First-principles data

When the initial uptake of bis(cyclopentadienyl)dimethylhafnium after the inhibitor trimethoxy(propyl)silane (100 Pa; a full layer wherever it stays) on bare W(110) versus amorphous Si3N4 with 4.3 NH2 and 4.3 NH per nm² (precursor at 10 Pa) is calculated with transition-state theory on r²SCAN+rVV10 (no better than guessing on published processes) (remark: this method missed its lab check on sticking probabilities; first steps on ideal surfaces, not a film's selectivity; one patch of a glass that a learned potential made; the limits are for a further step that takes 1 s or no time; the slab has a lower form; this approach missed its lab check on selectivity), the lower limit of log10 of the uptake rate on W(110) over that on Si3N4 (150 °C) is -10.0 and the upper limit of log10 of the uptake rate on W(110) over that on Si3N4 (150 °C) is -5.4.